{"compound": "bare Mo(110) versus amorphous TiO2 with 4.1 OH per nm²", "system": "initial uptake of MoO2Cl2 after the inhibitor butylphosphonic acid (100 Pa; a layer with a one-molecule gap in each cell wherever it stays), precursor at 10 Pa", "method": "transition-state theory on optB88-vdW//r2SCAN+rVV10 (no better than guessing on published processes)", "remark": "r2SCAN+rVV10 missed its lab check on sticking probabilities; first steps on ideal surfaces, not a film's selectivity; one patch of a glass that a learned potential made; this approach missed its lab check on selectivity", "log10[uptake rate on Mo(110) / uptake rate on TiO2] at 250 °C": -0.9}